DFT results

| Crystal | Case | Method | Remark | Maximum attractive force on the departing F atom [eV/Å] | Vertical distance risen by F at the point of strongest force [Å] | off-normal flight angle at the point of F escape [deg] | Lateral kinetic energy of the F atom as it clears the surface [eV] | Slab kinetic energy as the F atom clears the surface [eV] | Maximum slab-atom displacement d_max as the F clears the surface [Å] |
|---|---|---|---|---|---|---|---|---|---|
| rearranged form of amorphous HfO2 with F | recoil ejection of F from the surface, kick along the outward normal to the F atom, which has 1 F-Hf bond to the surface and is outermost, 1.19 nm² cell at 0 K, one trajectory after a recoil of 7.929 eV | r²SCAN molecular dynamics | the fragment may still share charge with the slab where its flight was stopped; a learned potential made the glass | 3.95 | 0.45 | 2 | 0.00 | 0.15 | 0.17 |